Simulation summary

| Crystal | Symmetry | System | Method | Result |
|---|---|---|---|---|
| YNbO4 | P2/c | - | DFT-LDA | electron effective mass 1.80 m_e |
| Heusler FeCo2Ge | Fm-3m | +0.8% uniaxial strain along [111] | MS0 | volume 11.6 Å³/atom |